At the SG4 level, cubic perovskite MoBaO$_3$ shows a lowest optical phonon at the zone centre (negative if imaginary) of 137.8 cm⁻¹.
At the PET-OMat-S (machine-learned potential) level, Zr2PtNiGe2 [P-4m2] shows a lowest optical phonon at the zone centre (negative if imaginary) of 122.2 cm⁻¹, a mean lattice thermal conductivity at 300 K of 8.562 W/(m K), a lattice thermal conductivity across the c axis at 300 K of 8.933 W/(m K), a lattice thermal conductivity along the c axis at 300 K of 7.819 W/(m K) and a mean lattice thermal conductivity at 300 K with a single isotope of each element of 9.031 W/(m K).
According to PET-MAD-S 1.6 (machine-learned potential), AgLaSi [I4$_1$md, No. 109] (+2.4% equibiaxial strain in (001), other strain components zero) has a lowest optical phonon at the zone centre (negative if imaginary) of 60.87 cm⁻¹.
According to PBEsol, SnPdCa [P4/nmm, No. 129] has a lowest optical phonon at the zone centre (negative if imaginary) of 44.54 cm⁻¹.
At the HSE06 level, Cr$_7$Mo [I4/mmm, No. 139] ((001)-plane biaxial strain: +1%) shows a lowest optical phonon at the zone centre (negative if imaginary) of 46.34 cm⁻¹.
According to PBE0, Rb2SrMgBi2 [P-4m2] (on the lattice of Cs2SrMgBi2) has a lowest optical phonon at the zone centre (negative if imaginary) of 41.29 cm⁻¹.
According to rVV10, ZnSrAsI [R-3m, No. 166] has a lowest optical phonon at the zone centre (negative if imaginary) of 21.51 cm⁻¹.
At the r²SCAN level, PdV2O6 [C2/m] shows a lowest optical phonon at the zone centre (negative if imaginary) of 130.8 cm⁻¹.
At the PBEsol level, W$_4$TaN$_5$ [Amm2, No. 38] shows a lowest optical phonon at the zone centre (negative if imaginary) of 72.66 cm⁻¹, an electron-phonon coupling constant λ of 1.254 and an electrons' mean free path at 300 K of 2.393 nm.
According to MACE-MPA-0 (machine-learned potential), AlGaBaSe$_4$ [P4/nbm, No. 125] ((001)-plane biaxial strain: -0.75%) has a lowest optical phonon at the zone centre (negative if imaginary) of 35.92 cm⁻¹.
According to PBEsol, Ca$_2$SrSe$_3$ [P-3m1, No. 164] has a lowest optical phonon at the zone centre (negative if imaginary) of 86.20 cm⁻¹, a mean electronic relative permittivity of 5.710, a mean lattice thermal conductivity at 300 K of 7.854 W/(m K), a lattice thermal conductivity across the c axis at 300 K of 7.840 W/(m K), a lattice thermal conductivity along the c axis at 300 K of 7.881 W/(m K) and a mean lattice thermal conductivity at 300 K with a single isotope of each element of 8.308 W/(m K).
According to SevenNet-l3i5 (machine-learned potential), CuPd$_2$V [P4/mmm, No. 123] has a lowest optical phonon at the zone centre (negative if imaginary) of 89.01 cm⁻¹.
According to SevenNet-0 (machine-learned potential), K$_5$H$_4$F [R-3m, No. 166] (shear strain of +2.4% between the [0001] and [11-20] directions) has a lowest optical phonon at the zone centre (negative if imaginary) of 45.80 cm⁻¹.
At the PET-OMAD-S+D3(BJ) (machine-learned potential) level, 3R-molybdenum diselenide shows a lowest optical phonon at the zone centre (negative if imaginary) of 169.7 cm⁻¹.
At the PBEsol level, ordered AlP$_{0.2}$Sb$_{0.8}$ [R3m, No. 160] shows a lowest optical phonon at the zone centre (negative if imaginary) of 37.87 cm⁻¹, a mean lattice thermal conductivity at 300 K of 20.03 W/(m K), a lattice thermal conductivity across the c axis at 300 K of 21.75 W/(m K) and a mean lattice thermal conductivity at 300 K with a single isotope of each element of 20.29 W/(m K).
At the r²SCAN level, Rh$_3$Ru [Cmmm, No. 65] shows a lowest optical phonon at the zone centre (negative if imaginary) of 123.2 cm⁻¹, an electron-phonon coupling constant λ of 0.491 and an electrons' mean free path at 300 K of 5.956 nm.
According to r²SCAN+D3(BJ), Sn3GeS2Se6 [P3m1] (-1.6% biaxial strain in the (0001) plane) has a lowest optical phonon at the zone centre (negative if imaginary) of 15.33 cm⁻¹.
According to HSE06, CoPtO$_2$ [R-3m, No. 166] ((0001)-plane biaxial strain: -1.2%) has a lowest optical phonon at the zone centre (negative if imaginary) of 171.1 cm⁻¹.
According to r²SCAN, SrCsH$_2$F [P4/mmm, No. 123] (+3% equibiaxial strain in (001), other strain components zero) has a lowest optical phonon at the zone centre (negative if imaginary) of 28.31 cm⁻¹, a mean electronic relative permittivity of 2.679, a long-wavelength refractive index (mean over directions) of 1.637 and a birefringence (extraordinary less ordinary index) of -0.020.
At the SevenNet-l3i5 (machine-learned potential) level, InAuPtCa [R3m, No. 160] shows a lowest optical phonon at the zone centre (negative if imaginary) of 60.36 cm⁻¹.
At the PBEsol level, Co$_4$Cr$_3$Ge$_2$ [P-3m1, No. 164] shows a lowest optical phonon at the zone centre (negative if imaginary) of 118.8 cm⁻¹.
According to N12, gallium niobate (GaNbO$_4$) [F-43m, No. 216] has a lowest optical phonon at the zone centre (negative if imaginary) of 38.36 cm⁻¹, a mean electronic relative permittivity of 2.359, a long-wavelength refractive index (mean over directions) of 1.536 and a birefringence (extraordinary less ordinary index) of 0.000.
According to MACE-MPA-0 (machine-learned potential), Al$_2$CuAgO$_4$ [P-6m2, No. 187] has a lowest optical phonon at the zone centre (negative if imaginary) of 70.31 cm⁻¹.
At the PET-OMat-S (machine-learned potential) level, Ga$_2$Au$_2$Ba [I4/mmm, No. 139] shows a lowest optical phonon at the zone centre (negative if imaginary) of 53.22 cm⁻¹.